Formula & Space group & Functional & Average volume per atom [Å³ per atom] \\
\hline
CoMn3N4 & I4/mmm, no. 139 & r2SCAN meta-GGA & 8.8 \\
As2GeLi2MgMn3 & Cmme, no. 67 & r2SCAN meta-GGA & 17.4 \\